DFT results

[PBE+D3(BJ)] orthorhombic SnCu2P2Cl2 (space group Fmm2), uniaxial strain ε = +1.2% along [001]: lattice constant a = 6.123 Å, b-axis length = 7.817 Å, lattice constant c = 12.12 Å, theoretical density = 4.335 g cm⁻³, nearest-neighbor distance averaged over all atoms = 2.334 Å, minimum distance from P to its nearest neighbors = 2.128 Å